Crystal; System; Method; q_IAO(In) [e]; IAO ligand charge q(H3SiO4), mean per ligand [e]; Mean q_IAO per H₂O ligand [e]; q_IAO(most positive H) [e]
aqueous [In(H3SiO4)2(H2O)5]⁺; "pentagonal bipyramidal, singlet, ligand bound by 2 O, protonated at O ×6; ligand, in any protonation state: silicate"; ωB97M-V/SMD//B3LYP-D4 with no outer waters; 1.57; -0.57; 0.11; 0.430